First-principles data

compound, case, theory, remark, result
ligand redistribution NbF5(g) + In(CH3)3(g) → Nb(CH3)F4(g) + In(CH3)2F(g), -, transition-state theory with Eckart tunneling on PW6B95-D3(BJ)//ωB97X-D3(BJ), "not checked against measurements; in ωB97M-V at 300 °C it's limited by the products' separation, so only an upper bound; overstated, as the saddle lies below the reactants", "log10 rate constant (cm3 molecule-1 s-1, 100 °C, high-P limit) -14.1; log10 rate constant (cm3 molecule-1 s-1, 200 °C, high-P limit) -13.0; log10 rate constant (cm3 molecule-1 s-1, 300 °C, high-P limit) -12.3; log10 rate constant (cm3 molecule-1 s-1, 400 °C, high-P limit) -12.0"
gas-phase protolysis MoO2(acac)2 + N2H4 → MoO2(NH2NH)(acac) + Hacac, "Hacac: acetylacetone (enol), acac: acetylacetonate", transition-state theory with Eckart tunneling on ωB97M-V//ωB97X-D3(BJ), this method missed its lab check on rates, "log10 rate constant (cm3 molecule-1 s-1, 100 °C, high-P limit) -17.0; log10 rate constant (cm3 molecule-1 s-1, 200 °C, high-P limit) -16.5; log10 rate constant (cm3 molecule-1 s-1, 300 °C, high-P limit) -16.2; log10 rate constant (cm3 molecule-1 s-1, 400 °C, high-P limit) -15.9"
protonolysis reaction SnCl2(g) + PH3(g) → Sn(PH2)Cl(g) + HCl(g), -, transition-state theory with Eckart tunneling on ωB97M-V//ωB97X-D3(BJ), this method missed its lab check on rates, "log10 rate constant (cm3 molecule-1 s-1, 100 °C, high-P limit) -26.0; log10 rate constant (cm3 molecule-1 s-1, 200 °C, high-P limit) -23.2; log10 rate constant (cm3 molecule-1 s-1, 300 °C, high-P limit) -21.4; log10 rate constant (cm3 molecule-1 s-1, 400 °C, high-P limit) -20.1"
gas-phase silylation Ni(Me-amd)2 + SiH4 → Ni(Me-amd)(SiH3) + HMe-amd, "HMe-amd: N,N'-dimethylacetamidine, Me-amd: N,N'-dimethylacetamidinate", transition-state theory with Eckart tunneling on r²SCAN-D4//ωB97X-D3(BJ), "not checked against measurements; needs a change of spin, so may be far slower", common logarithm of the limiting high-pressure second-order rate constant in cm³/(molecule·s) at 100 °C via the triplet pathway -22.6; common logarithm of the limiting high-pressure second-order rate constant in cm³/(molecule·s) at 200 °C via the triplet pathway -20.2; common logarithm of the limiting high-pressure second-order rate constant in cm³/(molecule·s) at 300 °C via the triplet pathway -18.6; common logarithm of the limiting high-pressure second-order rate constant in cm³/(molecule·s) at 400 °C via the triplet pathway -17.5
ligand redistribution MoF6(g) + Ga(CH3)3(g) → Mo(CH3)F5(g) + Ga(CH3)2F(g), -, transition-state theory with Eckart tunneling on PBE0-D3(BJ)//ωB97X-D3(BJ) (ωB97X-V for some structures), not checked against measurements, "log10 rate constant (cm3 molecule-1 s-1, 100 °C, high-P limit) -20.2; log10 rate constant (cm3 molecule-1 s-1, 200 °C, high-P limit) -19.1; log10 rate constant (cm3 molecule-1 s-1, 300 °C, high-P limit) -18.3; log10 rate constant (cm3 molecule-1 s-1, 400 °C, high-P limit) -17.8"
gas-phase reaction Mo(CO)5 + SiH(OSiH3)3 → MoH(Si(OSiH3)3)(CO)5, second reactant: a molecular model of a hydride; surface modeled: silica, transition-state theory with Eckart tunneling on PBE0-D3(BJ)//ωB97X-D3(BJ), "not checked against measurements; in ωB97M-V at 300 °C it's limited by collisions, so only an upper bound; a lower saddle may exist; part of the path wasn't followed, so the barrier may be higher; overstated, as the saddle lies below the reactants", "log10 rate constant (cm3 molecule-1 s-1, 100 °C, high-P limit) -9.7; log10 rate constant (cm3 molecule-1 s-1, 200 °C, high-P limit) -9.6; log10 rate constant (cm3 molecule-1 s-1, 300 °C, high-P limit) -9.6; log10 rate constant (cm3 molecule-1 s-1, 400 °C, high-P limit) -9.9"
protonolysis reaction NbF5(g) + CH3SH(g) → Nb(CH3S)F4(g) + HF(g), -, transition-state theory with Eckart tunneling on PBE0-D3(BJ)//ωB97X-D3(BJ), the same calculation in ωB97M-V missed its lab check on rates, "log10 rate constant (cm3 molecule-1 s-1, 100 °C, high-P limit) -18.2; log10 rate constant (cm3 molecule-1 s-1, 200 °C, high-P limit) -17.3; log10 rate constant (cm3 molecule-1 s-1, 300 °C, high-P limit) -16.7; log10 rate constant (cm3 molecule-1 s-1, 400 °C, high-P limit) -16.2"
ligand redistribution MoH2Cl2(g) + BH3(g) → MoH3Cl(g) + BH2Cl(g), -, transition-state theory with Eckart tunneling on r²SCAN-D4//ωB97X-D3(BJ), "not checked against measurements; in ωB97M-V at 300 °C it's limited by the products' separation, so only an upper bound; overstated, as the saddle lies below the reactants; the pair may be trapped as a complex", "log10 rate constant (cm3 molecule-1 s-1, 100 °C, high-P limit) -16.4; log10 rate constant (cm3 molecule-1 s-1, 200 °C, high-P limit) -14.8; log10 rate constant (cm3 molecule-1 s-1, 300 °C, high-P limit) -13.8; log10 rate constant (cm3 molecule-1 s-1, 400 °C, high-P limit) -13.0"
ligand redistribution AlH(CH3)2(g) + SnCl4(g) → AlH(CH3)Cl(g) + Sn(CH3)Cl3(g), -, transition-state theory with Eckart tunneling on PW6B95-D3(BJ)//ωB97X-D3(BJ), "not checked against measurements; overstated, as the saddle lies below the reactants", "log10 rate constant (cm3 molecule-1 s-1, 100 °C, high-P limit) -14.4; log10 rate constant (cm3 molecule-1 s-1, 200 °C, high-P limit) -14.5; log10 rate constant (cm3 molecule-1 s-1, 300 °C, high-P limit) -14.6; log10 rate constant (cm3 molecule-1 s-1, 400 °C, high-P limit) -14.5"
the gas-phase abstraction SiH(N(CH3)2)3 + O → SiH(N(CH2)(CH3))(N(CH3)2)2 + OH, -, transition-state theory with Eckart tunneling on r²SCAN-D4//ωB97X-D3(BJ), "overstated, as the saddle lies below the reactants", "log10 rate constant (cm3 molecule-1 s-1, 100 °C, high-P limit) -9.2; log10 rate constant (cm3 molecule-1 s-1, 200 °C, high-P limit) -9.2; log10 rate constant (cm3 molecule-1 s-1, 300 °C, high-P limit) -9.2; log10 rate constant (cm3 molecule-1 s-1, 400 °C, high-P limit) -9.2"
ligand redistribution HfF4(g) + SnCl4(g) → HfClF3(g) + SnCl3F(g), -, transition-state theory with Eckart tunneling on PW6B95-D3(BJ)//ωB97X-D3(BJ), "not checked against measurements; overstated, as the saddle lies below the reactants", "log10 rate constant (cm3 molecule-1 s-1, 100 °C, high-P limit) -15.8; log10 rate constant (cm3 molecule-1 s-1, 200 °C, high-P limit) -14.3; log10 rate constant (cm3 molecule-1 s-1, 300 °C, high-P limit) -13.8; log10 rate constant (cm3 molecule-1 s-1, 400 °C, high-P limit) -13.7"
the gas-phase protolysis Ta(N(CH3)2)5 + CH3CH(CH3)OH → Ta(CH3CH(CH3)O)(N(CH3)2)4 + HN(CH3)2, -, transition-state theory with Eckart tunneling on PBE0-D3(BJ)//ωB97X-D3(BJ), "the same calculation in ωB97M-V missed its lab check on rates; overstated, as the saddle lies below the reactants", "log10 rate constant (cm3 molecule-1 s-1, 100 °C, high-P limit) -14.7; log10 rate constant (cm3 molecule-1 s-1, 200 °C, high-P limit) -15.2; log10 rate constant (cm3 molecule-1 s-1, 300 °C, high-P limit) -15.5; log10 rate constant (cm3 molecule-1 s-1, 400 °C, high-P limit) -15.6"
ligand redistribution MoO2I2(g) + Al(C2H5)3(g) → MoO2(C2H5)I(g) + Al(C2H5)2I(g), -, transition-state theory with Eckart tunneling on PW6B95-D3(BJ)//ωB97X-D3(BJ), "not checked against measurements; overstated, as the saddle lies below the reactants", "log10 rate constant (cm3 molecule-1 s-1, 100 °C, high-P limit) -10.1; log10 rate constant (cm3 molecule-1 s-1, 200 °C, high-P limit) -11.3; log10 rate constant (cm3 molecule-1 s-1, 300 °C, high-P limit) -12.2; log10 rate constant (cm3 molecule-1 s-1, 400 °C, high-P limit) -12.8"
the gas-phase oxidative addition CuCp + CH3OH → CuH(CH3O)Cp, -, transition-state theory with Eckart tunneling on CCSD(T)//ωB97X-D3(BJ), "the same calculation in ωB97M-V missed its lab check on rates; may be far slower at low pressure; its basis overbinds saddles with such heavy atoms, so the barrier is probably too low", "log10 rate constant (cm3 molecule-1 s-1, 100 °C, high-P limit) -20.7; log10 rate constant (cm3 molecule-1 s-1, 200 °C, high-P limit) -19.2; log10 rate constant (cm3 molecule-1 s-1, 300 °C, high-P limit) -18.2; log10 rate constant (cm3 molecule-1 s-1, 400 °C, high-P limit) -17.4"
gas-phase abstraction from MoOCl3 by SiCl3 to form MoOCl2 and SiCl4, -, transition-state theory with Eckart tunneling on PBE0-D3(BJ)//ωB97X-D3(BJ), "not checked against measurements; overstated, as the saddle lies below the reactants", "log10 rate constant (cm3 molecule-1 s-1, 100 °C, high-P limit) -9.9; log10 rate constant (cm3 molecule-1 s-1, 200 °C, high-P limit) -10.9; log10 rate constant (cm3 molecule-1 s-1, 300 °C, high-P limit) -11.8; log10 rate constant (cm3 molecule-1 s-1, 400 °C, high-P limit) -12.4"
ligand redistribution SiCl3CH2CH3(g) + Zn(C2H5)2(g) → SiCl2(CH2CH3)2(g) + Zn(C2H5)Cl(g), -, transition-state theory with Eckart tunneling on ωB97M-V//ωB97X-D3(BJ), not checked against measurements, "log10 rate constant (cm3 molecule-1 s-1, 100 °C, high-P limit) -29.8; log10 rate constant (cm3 molecule-1 s-1, 200 °C, high-P limit) -27.0; log10 rate constant (cm3 molecule-1 s-1, 300 °C, high-P limit) -25.1; log10 rate constant (cm3 molecule-1 s-1, 400 °C, high-P limit) -23.8"
protonolysis reaction NbCl2F3(g) + HCl(g) → NbCl3F2(g) + HF(g), -, transition-state theory with Eckart tunneling on PBE0-D3(BJ)//ωB97X-D3(BJ), the same calculation in ωB97M-V missed its lab check on rates, "log10 rate constant (cm3 molecule-1 s-1, 100 °C, high-P limit) -16.8; log10 rate constant (cm3 molecule-1 s-1, 200 °C, high-P limit) -16.1; log10 rate constant (cm3 molecule-1 s-1, 300 °C, high-P limit) -15.6; log10 rate constant (cm3 molecule-1 s-1, 400 °C, high-P limit) -15.2"
protonolysis reaction Ta(CH3)3Cl2(g) + CH3OH(g) → Ta(CH3O)(CH3)3Cl(g) + HCl(g), -, transition-state theory with Eckart tunneling on PW6B95-D3(BJ)//ωB97X-D3(BJ), the same calculation in ωB97M-V missed its lab check on rates, "log10 rate constant (cm3 molecule-1 s-1, 100 °C, high-P limit) -17.5; log10 rate constant (cm3 molecule-1 s-1, 200 °C, high-P limit) -16.7; log10 rate constant (cm3 molecule-1 s-1, 300 °C, high-P limit) -16.2; log10 rate constant (cm3 molecule-1 s-1, 400 °C, high-P limit) -15.8"
ligand redistribution WO2Cl2(g) + SiH(CH3)3(g) → WH(O)2Cl(g) + SiCl(CH3)3(g), -, transition-state theory with Eckart tunneling on PBE0-D3(BJ)//ωB97X-D3(BJ), not checked against measurements, "log10 rate constant (cm3 molecule-1 s-1, 100 °C, high-P limit) -24.5; log10 rate constant (cm3 molecule-1 s-1, 200 °C, high-P limit) -22.5; log10 rate constant (cm3 molecule-1 s-1, 300 °C, high-P limit) -21.2; log10 rate constant (cm3 molecule-1 s-1, 400 °C, high-P limit) -20.2"
the gas-phase protolysis Rh(EtCp)(CO)2 + CH3OH → Rh(CH3O)(CO)2 + EtCpH, EtCpH: 1-ethylcyclopentadiene, transition-state theory with Eckart tunneling on PBE0-D3(BJ)//ωB97X-D3(BJ), the same calculation in ωB97M-V missed its lab check on rates, "log10 rate constant (cm3 molecule-1 s-1, 100 °C, high-P limit) -32.7; log10 rate constant (cm3 molecule-1 s-1, 200 °C, high-P limit) -27.4; log10 rate constant (cm3 molecule-1 s-1, 300 °C, high-P limit) -24.1; log10 rate constant (cm3 molecule-1 s-1, 400 °C, high-P limit) -22.2"
gas-phase abstraction Rh(EtCp)(cod) + H → Rh(cyclo[C(CHCH3)CHCHCHCH])(cod) + H2, "cod: 1,5-cyclooctadiene", transition-state theory with Eckart tunneling on ωB97M-V//ωB97X-D3(BJ), not checked against measurements, "log10 rate constant (cm3 molecule-1 s-1, 100 °C, high-P limit) -13.1; log10 rate constant (cm3 molecule-1 s-1, 200 °C, high-P limit) -12.6; log10 rate constant (cm3 molecule-1 s-1, 300 °C, high-P limit) -12.3; log10 rate constant (cm3 molecule-1 s-1, 400 °C, high-P limit) -12.0"
protonolysis reaction Ta(CH3O)5(g) + HI(g) → Ta(CH3O)4I(g) + CH3OH(g), -, transition-state theory with Eckart tunneling on ωB97M-V//ωB97X-D3(BJ), "this method missed its lab check on rates; a lower saddle may exist; overstated, as the saddle lies below the reactants", "log10 rate constant (cm3 molecule-1 s-1, 100 °C, high-P limit) -12.3; log10 rate constant (cm3 molecule-1 s-1, 200 °C, high-P limit) -12.7; log10 rate constant (cm3 molecule-1 s-1, 300 °C, high-P limit) -12.9; log10 rate constant (cm3 molecule-1 s-1, 400 °C, high-P limit) -13.1"
the gas-phase protolysis B(CH3)3 + CH3C(O)OH → B(CH3)2(OC(CH3)(O)) + CH4, -, transition-state theory with Eckart tunneling on PBE0-D3(BJ)//ωB97X-D3(BJ), the same calculation in ωB97M-V missed its lab check on rates, "log10 rate constant (cm3 molecule-1 s-1, 100 °C, high-P limit) -18.4; log10 rate constant (cm3 molecule-1 s-1, 200 °C, high-P limit) -17.8; log10 rate constant (cm3 molecule-1 s-1, 300 °C, high-P limit) -17.4; log10 rate constant (cm3 molecule-1 s-1, 400 °C, high-P limit) -17.0"
gas-phase reaction Ir(Me-amd)(CO)2 + HCl → IrCl(CO)2 + HMe-amd, "HMe-amd: N,N'-dimethylacetamidine, Me-amd: N,N'-dimethylacetamidinate", transition-state theory with Eckart tunneling on ωB97M-V//ωB97X-D3(BJ), "this method missed its lab check on rates; overstated, as the saddle lies below the reactants; the pair may be trapped as a complex", "log10 rate constant (cm3 molecule-1 s-1, 100 °C, high-P limit) -16.6; log10 rate constant (cm3 molecule-1 s-1, 200 °C, high-P limit) -14.7; log10 rate constant (cm3 molecule-1 s-1, 300 °C, high-P limit) -14.3; log10 rate constant (cm3 molecule-1 s-1, 400 °C, high-P limit) -14.2"